First-principles data

crystal  space group  system  functional  work function Φ [eV]
Ru2Si  C2/m  (100) surface, 14.6 Å film  HSE06  4.12